First-principles data

GaIn6Ca2 in Cmmm, #65 by r2SCAN -> CIELAB lightness 88, a* 1, CIE b* -1, CIELAB chroma C* 1